Computed values

r²SCANh run on orthorhombic C4H16Cl6N2Pt (space group Immm, No. 71), at 2 GPa finished: calculated E_gap = 3.2 eV